{"compound": "low-density a-InGaZnO₄ (ρ = 5.24 g/cm³)", "system": "O atom (bonded to 3 In at 2.07 to 2.15 Å), defect-free, quenched sample 6", "method": "DFT (r2SCAN)", "remark": "such values missed their lab check; a learned potential made the glass", "quadrupole coupling C_Q of ¹⁷O [MHz]": 4.72, "field-gradient asymmetry η": 0.55}